{"compound": "ZnGa2SiSb4", "space_group": "I-42m", "system": "carriers: both", "method": "a thermal average over PBEsol's bands (fitted to HSE06's, with spin-orbit coupling)", "HSE06 conductivity effective mass of electrons [mₑ]": 0.165, "conductivity effective mass of holes from the HSE06 band structure [mₑ]": 0.287}
{"compound": "silver monoiodide-IV", "system": "carriers: both", "method": "a thermal average over PBEsol's bands (fitted to HSE06's, with spin-orbit coupling)", "HSE06 conductivity effective mass of electrons [mₑ]": 0.250, "conductivity effective mass of holes from the HSE06 band structure [mₑ]": 0.496}
{"compound": "ErTeI", "space_group": "Pmmn", "method": "a thermal average over PBEsol's bands (fitted to HSE06's)", "HSE06 conductivity effective mass of electrons [mₑ]": 0.663}
{"compound": "Ba2CuBi", "space_group": "Fm-3m", "system": "carriers: electrons", "method": "a thermal average over PBEsol's bands (fitted to HSE06's)", "HSE06 conductivity effective mass of electrons [mₑ]": 0.172}
{"compound": "delafossite ScAgO₂", "space_group": "R3̄m", "system": "carriers: electrons", "method": "a thermal average over PBEsol's bands (fitted to HSE06's)", "HSE06 conductivity effective mass of electrons [mₑ]": 0.626}
{"compound": "zinc-blende gallium monoarsenide", "system": "carriers: electrons", "method": "a thermal average over PBEsol's bands (fitted to HSE06's)", "HSE06 conductivity effective mass of electrons [mₑ]": 0.069}
{"compound": "zinc germanium dinitride", "space_group": "I4̄2d", "system": "carriers: electrons", "method": "a thermal average over PBEsol's bands (fitted to HSE06's)", "HSE06 conductivity effective mass of electrons [mₑ]": 0.216}
{"compound": "Ag₃YSe₃", "space_group": "R3̄", "system": "carriers: electrons", "method": "a thermal average over PBEsol's bands (fitted to HSE06's)", "HSE06 conductivity effective mass of electrons [mₑ]": 0.184}
{"compound": "PbRb₂O₃", "space_group": "Cmc2₁", "system": "carriers: electrons", "method": "a thermal average over PBEsol's bands (fitted to HSE06's)", "HSE06 conductivity effective mass of electrons [mₑ]": 0.492}
{"compound": "Zn2Ga3RhO8", "space_group": "R-3m", "system": "carriers: electrons", "method": "a thermal average over PBEsol's bands (fitted to HSE06's)", "HSE06 conductivity effective mass of electrons [mₑ]": 0.313}
{"compound": "BeP2", "space_group": "C2/c", "system": "carriers: electrons", "method": "a thermal average over PBEsol's bands (fitted to HSE06's)", "HSE06 conductivity effective mass of electrons [mₑ]": 0.448}
{"compound": "3R-molybdenum(IV) selenide", "system": "carriers: electrons", "method": "a thermal average over PBEsol's bands (fitted to HSE06's, with spin-orbit coupling)", "HSE06 conductivity effective mass of electrons [mₑ]": 0.629}
{"compound": "RbPrCdS3", "space_group": "P63mc", "system": "carriers: electrons", "method": "a thermal average over PBEsol's bands (fitted to HSE06's)", "HSE06 conductivity effective mass of electrons [mₑ]": 0.298}
{"compound": "hexagonal La2O3", "space_group": "P-3m1", "system": "carriers: electrons", "method": "a thermal average over PBEsol's bands (fitted to HSE06's)", "HSE06 conductivity effective mass of electrons [mₑ]": 1.250}
{"compound": "Ga₂ZnGeAs₄", "space_group": "I4̄2m", "system": "carriers: electrons", "method": "a thermal average over PBEsol's bands (fitted to HSE06's)", "HSE06 conductivity effective mass of electrons [mₑ]": 0.067}
{"compound": "Al₂Cu₂Te₃Se", "space_group": "C2", "method": "a thermal average over PBEsol's bands (fitted to HSE06's, with spin-orbit coupling)", "HSE06 conductivity effective mass of electrons [mₑ]": 0.210}